Calculated properties

With HISS, we obtain for interstitial H near the interface of amorphous Al2O3 on ZnO(11-20) (site in a-Al<sub>2</sub>O<sub>3</sub> at 1.8 Å from interface no. 1, bound to 1 O in the +1 state and to 1 Al in the -1 state) (remark: one site in one model; a metastable level in HSE06; the same calculation in HSE06 missed its lab check) an E(0/-1) − E<sub>V</sub>, with E<sub>V</sub> of ZnO of 2.22 eV.

With CCSD(T)//ωB97X-D3(BJ), we obtain for the ligand-exchange pathway from MoH<sub>2</sub>Cl<sub>2</sub> + SiH<sub>4</sub> to MoH<sub>3</sub>Cl + SiH<sub>3</sub>Cl in the gas phase (remark: not checked against measurements) a ΔH of reaction at 298 K of 70.6 kJ mol⁻¹.

Calculations on the ligand transfer F* + In(CH3)3 → CH3* + InF(CH3)2, which hands CH3 to a top Mg atom (originally bonded to 5 F) on MgF<sub>2</sub>(110) surface (1.58 nm² surface cell) with RPBE//r2SCAN+rVV10 (remark: r2SCAN+rVV10 missed its lab check on barriers; no saddle was found; the ligand ends on another atom) yield an activation barrier relative to the adsorbed state of 1.37 eV.

With DD-PBE0 on r2SCAN geometries, we obtain for an extra Ir atom in low-density amorphous SiO<sub>2</sub> (total charge 0, sample mean over the set of cells) (remark: not checked against measurements; the glass is a bond-switching model) a migration energy barrier to a distance of 10 Å, referenced to the lowest site of 2.33 eV.

With optB88-vdW//rev-vdW-DF2, we obtain for COOH on Mo(321) precovered with 1.2 ethylbenzene molecules per nm² (1.67 nm² cell, PhEt: ethylbenzene) (remark: the same calculation in rev-vdW-DF2 missed its lab check on clean surfaces) a formation energy relative to H<sub>2</sub>O(g), CH<sub>4</sub>(g) and H<sub>2</sub>(g) of 0.24 eV.

Calculations on an O atom (bonded to 2 In and 1 Ga; to 1 In, 2 Ga and 1 Zn without the defect; 1.82 Å from the defect) at an O vacancy holding one H (charge -1; as H on metal; the missing O was bonded to 1 In, 2 Ga and 1 Zn; nearest metals Ga at 1.7 Å, Zn at 2.1 Å, In at 2.3 Å, Ga at 2.6 Å and Ga at 3.4 Å) in a-InGaZnO (In:Ga:Zn = 1:4:1) with r²SCAN (remark: such values missed their lab check; a learned potential made the glass; metals trap two of the electrons, and in HSE06 such forms are almost never as stable as charge +1; includes a lasting rearrangement of the glass) yield an oxygen-17 quadrupolar coupling C_Q of 3.68 MHz and an electric-field-gradient (EFG) asymmetry η of 0.29.

Calculations on a shorted capacitor of polar (Pca21) ZrO2 (001) between NiO2-ended LaNiO3(001) electrodes (8 cation planes thick, cubic perovskite LaNiO3 strained to fit the film, abrupt single-domain model, polarization counted from cubic fluorite) with spin-polarized r2SCAN+rVV10 on geometries relaxed without spin (remark: the same calculation in HSE06 missed its lab check; the electrode is strained by up to 5.7%; an electrode reconstructed; sensitive to spin; carriers spilled into the film in r2SCAN+rVV10, so barriers and fields reflect a pinned band edge, not the interface) yield a hole Schottky barrier height with polarization pointing away from the interface of 0.10 eV and a p-type SBH (polarization into the interface) of 0.17 eV.

With optB88-vdW//rev-vdW-DF2, we obtain for WO(C<sub>2</sub>H<sub>4</sub>)Cl<sub>3</sub>* → WOCl<sub>3</sub>* + C<sub>2</sub>H<sub>4</sub>* on W(110) (remark: this method puts whole depositions too far uphill) a reaction energy for separately adsorbed reactants and products of -0.84 eV.